First-principles data

Within RPBE//rev-vdW-DF2, the reaction CCHCHCHCHC* → CHCHCHC* + CHC* on Mo(110) is found to have an activation barrier relative to the adsorbed reactant of 0.58 eV.
Within r2SCAN+rVV10, a freestanding Hf0.5Zr0.5O2 membrane with (010) faces and 2 cation layers, derived from the polar oIII polymorph (Pca2_1) (polar axis along c, alternating Hf and Zr planes, 2 H2O adsorbed per 27 Å² surface cell on each side) (remark: not checked against measurements) is found to have a mean cation–O bond length for 4-coordinate O at the surface of 2.17 Å, a Bader partial charge averaged over surface oxygen atoms bridging 4 cations of -1.34 e, a mean OH–cation bond distance for surface OH with 1 cation neighbour of 2.00 Å, an average net charge from Bader analysis of surface OH coordinated to 1 metal center of -0.66 e, a mean cation–OH bond distance for 2-fold coordinated OH at the surface of 2.16 Å and an average Bader charge on surface OH groups coordinated to 2 metal atoms of -0.68 e.